Simulation summary

compound & case & functional & remark & nuclear quadrupole coupling constant C_Q of ⁶⁷Zn [MHz] \\
\hline
low-density a-InGaZnO4 model with ρ = 5.53 g·cm⁻³ & Zn atom (bonded to 3 O; to 4 O without the defect; 3.77 Å from the defect) at interstitial H (charge -1; as a hydroxyl; nearest metals Ga at 2.4 Å, Ga at 2.5 Å, Zn at 2.5 Å, Zn at 2.7 Å and In at 2.9 Å) & LAK on r2SCAN geometries & such values missed their lab check; a learned potential made the glass; metals trap two of the electrons, and in HSE06 such forms are almost never as stable as charge +1; includes a lasting rearrangement of the glass & 43.9 \\